Calculated properties

crystal, case, functional, In-P Wiberg bond order (bond to the leaving group), charge of the central In in Knizia's intrinsic atomic orbital scheme [e], net atomic charge of the leaving P from IAO population analysis [e]
first intermediate in HF-induced In–P bond rupture in water for an InCl₂(H₂O)–PH₂ cluster representing InP, "3 further explicit waters, etchant at 1 mol/L, a path on which the metal first binds the new group; at this point: with the bond whole and no new group other than water on the metal", ωB97M-V/SMD//B3LYP-D4, 0.50, 1.23, 0.22